| crystal | symmetry | case | theory | remark | result |
|---|---|---|---|---|---|
| elementary step CH3F* → CH3* + F* on the Ru/Si-terminated (110) surface of RuSi in the CsCl structure type | - | - | rev-vdW-DF2 | not checked against measurements | reaction energy (each species adsorbed separately) -1.09 eV |
| gas-phase reaction AlH2(CH3CH(CH3)O) → AlH(CH3CH(CH3)O) + H | - | - | rev-vdW-DF2//PBE0-D3(BJ) | not checked against measurements | reaction enthalpy at 298 K 342.4 kJ/mol |
| fcc calcium | - | at the r2SCAN equilibrium geometry | HSE06 + Boltzmann transport with a constant mean free path | the same calculation in r2SCAN missed its lab check | ordinary weak-field Hall coefficient at 295 K (negative if electron-like) -0.236 ×10⁻¹⁰ m³/C |
| substitutional fluorine impurity (F_O) in amorphous In-Ga-Zn-O of composition In:Ga:Zn = 1:3:2 | - | on O site, pre-defect bond distances to Ga/In/In = 1.85/2.09/2.09 Å | HSE06 (relaxed in HSE06) | a learned potential made the glass; not checked against measurements; one site in one model | reaction energy of filling the O vacancy (negative if favourable) (from ½F2, charge 0 when empty and +1 when filled, Fermi level at the conduction band minimum) -3.85 eV; reaction energy of filling the O vacancy (negative if favourable) (from ½F2, charge +2 when empty and +1 when filled, Fermi level at the conduction band minimum) -4.10 eV |
| amorphous Si3N4 with 4.3 NH2 and 4.3 NH per nm² | - | etch step (*N)2SiF2 + HF(g) → (*N)SiF3 + *NH (HF breaking the Si-N back bond; once the site has reacted with 1 HF), at the Si that starts bonded to F at 1.59, F at 1.61, N at 1.73 and N at 1.75 Å, whose 1.73 Å bond breaks, 1.16 nm² cell | RPBE//r²SCAN+rVV10 | not checked against measurements; one patch of a glass that a learned potential made; one site of one small amorphous model; the surface is metastable, as it has a lower form | adsorption energy before reaction (negative if bound) -0.07 eV |
| antipolar orthorhombic (Pbca) HfO2 doped with 6.25 cat.% Ce | - | in-plane lattice fixed to the polar phase's (111) plane at +2% biaxial strain, most stable orientation of this phase, one Hf30Ce2O64 special quasirandom structure | HSE06 on r²SCAN+rVV10 geometries | not checked against measurements | energy relative to the polar Pca21 film -2.7 meV per formula unit |
| substitutional nitrogen impurity (N_O) in amorphous In-Ga-Zn-O of composition In:Ga:Zn = 1:1:2 | - | former O site (originally 2 × Zn at 1.94/2.00 Å, 1 × In at 2.12 Å, 1 × Ga at 2.14 Å) | HSE06 (relaxed in HSE06) | a learned potential made the glass; not checked against measurements, and a related check on crystals missed; the RPA puts such levels lower in energy; one site in one model | transition level below conduction band (+1/-1) 1.36 eV |
| adsorbed CF2 on fluorinated monoclinic-phase HfO2(001) with a bridging F density of 7.6 nm⁻² | - | molecular adsorption, coverage 0.95 nm⁻² | HSE06-D3//r²SCAN+rVV10 | not checked against measurements; one of several forms of this termination; the surface is metastable, as it has a lower form; at best metastable, as a reacted form is lower in r2SCAN+rVV10 | adsorption energy (negative if bound) -1.28 eV |
| gas-phase dissociation 1-C6H12⁺ → CH2CHCH2CH2CH2⁺ (rearranged) + CH3 | - | parent molecule: 1-hexene | ωB97M-V//ωB97X-D3(BJ) | not checked against measurements | dissociation energy at 0 K 1.33 eV |
| RhSi | Pnma | r2SCAN structure, axes b < a < c | hybrid DFT (HSE06) | - | ballistic conductance per area (across the (001) plane) 0.231 ×10¹⁵ S/m²; ballistic conductance per area (across the (100) plane) 0.103 ×10¹⁵ S/m²; ballistic conductance per area (across the (010) plane) 0.312 ×10¹⁵ S/m²; ballistic conductance per area (across the (110) plane) 0.276 ×10¹⁵ S/m²; ballistic conductance per area (across the (101) plane) 0.169 ×10¹⁵ S/m²; ballistic conductance per area (across the (011) plane) 0.300 ×10¹⁵ S/m² |
| the aqueous equilibrium [Ga(H2O)6]³⁺ ⇌ [Ga(OH)(H2O)5]²⁺ + H⁺ | - | - | ωB97M-V/SMD//B3LYP-D4 with no outer waters and a literature proton hydration energy | this method missed its lab check; the method's mean absolute error on like measurements is 4.1 log units | pKa at 25 °C -4.7; standard Gibbs energy of reaction at 25 °C -26.8 kJ/mol |
| fivefold-coordinated site on GaF3(01-12) | - | reaction GaCl2* + F* + SiCl4(g) → GaCl3* + SiFCl3(g) at a top Ga atom (originally bonded to 5 F), 2.01 nm² surface cell | ωB97M-V//r²SCAN+rVV10 | not checked against measurements; a state may be metastable | reaction energy of the ligand's uptake 0.15 eV |
| interstitial H in amorphous In-Ga-Zn oxide (In:Ga:Zn = 1:4:1) | - | mean over sites | DD-PBE0 | a learned potential made the glass; not checked against measurements; some of its traps are shallow in r2SCAN, and may ionise in a larger cell | energy as a hydroxyl beside two trapped electrons less that as a hydride (charge -1) -0.33 eV |
| subsurface B interstitial in Al3Sc(111) (Al/Sc termination) | - | B: 1.1 at./nm², strongest-binding site ≤ 2.15 Å deep | BEEF-vdW on rescaled rev-vdW-DF2 geometries | the same calculation in rev-vdW-DF2 missed its lab check on pure metals; a host atom moved far off its site | absorption energy (B taken from gaseous BH3 minus 3/2 H2, negative if exothermic) -0.24 eV; energy relative to B on the surface -0.04 eV |
| alpha-quartz silicon dioxide | - | Si-site Nb (Nb_Si), μ_tot(q = -1) = 2 μB, μ_tot(q = -2) = 1 μB | hybrid DFT (HSE06) | - | mass-weighted displacement ΔQ between the charge states (-1/-2) 10.65 amu^½ Å; largest displacement of an atom between the charge states (-1/-2) 1.42 Å |
| abstraction BBr3(g) + CH3(g) → BBr2(g) + CH3Br(g) | - | - | transition-state theory with Eckart tunneling on ωB97M-V//ωB97X-D3(BJ) | - | log10 of the rate constant in cm³ molecule⁻¹ s⁻¹ (100 °C, high-pressure limit) -29.2; log10 of the rate constant in cm³ molecule⁻¹ s⁻¹ (200 °C, high-pressure limit) -25.7; log10 of the rate constant in cm³ molecule⁻¹ s⁻¹ (300 °C, high-pressure limit) -23.5; log10 of the rate constant in cm³ molecule⁻¹ s⁻¹ (400 °C, high-pressure limit) -21.9 |